formula; space group; case; functional; result
trigonal LiYbAg2SbP; P-3m1, trigonal; 2 + 2 superlattice; r2SCAN; volume 19.8 Å³ per atom
cubic LiNbFePb; F-43m, cubic; -; LDA; hole mass (harmonic mean over directions) 0.928 m_e
delafossite CuGaO2; -; -; SevenNet-0 (machine-learned potential); formation energy -1.36 eV per atom
tetragonal CoSnPb; P4/nbm, tetragonal; 2 + 2 superlattice; PBEsol; formation energy 0.08 eV per atom
orthorhombic NbPt2; Immm, orthorhombic; -; WC; density of states within about 0.4 eV of the Fermi level 0.571 states/eV per atom
orthorhombic BaPdRuSiGe; C222, orthorhombic; 1 + 1 superlattice; PET-OMAD-S (machine-learned potential); bulk modulus 66 GPa
Mg4SSe3; I-42m; -; HSE06; volume 25.3 Å³ per atom
tetragonal Ti4CrMoCo2; P4/mmm, tetragonal; 1 + 1 superlattice; HSE06; "density of states within about 0.4 eV of the Fermi level 0.527 states/eV per atom; spin polarisation near the Fermi level -11.63 %; largest spin moment on one atom 2.956 μB"